Formula & Case & Method & Remark & Result \\
\hline
fluorite CaF₂ & Mg_Ca defect & DFT-r2SCAN & - & Q_Bader(Mg), q = 0 1.82 e; Q_Bader(Mg), q = -2 0.59 e \\
Cu impurity at the hcp Ru (11-24)[1-100] symmetric tilt GB & substituting for Ru, 3.1 solute atoms per nm² & PBEsol + Landauer transport & the same calculation in r2SCAN missed its lab check on pure metals' clean boundaries; may not be converged & increase in resistance-area product over the clean boundary -0.076 fΩ m²; Sharvin-corrected specific resistance 0.665 fΩ m²; mean probability of electron backscattering at the interface 53.8 %; ballistic Landauer conductance per unit area 0.8090 ×10¹⁵ S/m² \\
Si(100)-(2×1), with one H on each dimer atom, then modified (H replaced by F: 6.8 per nm²) & recoil ejection of SiF from the surface, kick along the outward normal to the group SiF as a whole, which has 3 Si-Si bonds to the surface and whose Si lies 1.51 Å below the highest atom, 1.18 nm² cell at 0 K, one trajectory after a recoil of 8.461 eV & r2SCAN molecular dynamics & - & outward z-displacement of SiF at time 103.52 fs 3.55 angstrom; outward z-displacement of SiF at time 129.67 fs 4.06 angstrom \\
(Mg, Sn)-codoped w-GaN with Mg on 25% and Sn on 25% of cation sites & stress-free, one quasi-random Ga24Mg12Sn12N48 cell & DFT-PBEsol & not checked against measurements; the gap is narrow, which makes responses unsure & electromechanical coupling factor kt² 4.3 % \\